Computed values

At the HSE06 level, a magnesium substitutional on gallium in In2GaP2As (space group I-4m2) (1 in 5) shows a theoretical widest gap near the Fermi level of 1.309 eV and a theoretical gap between filled and empty levels of 0.000 eV.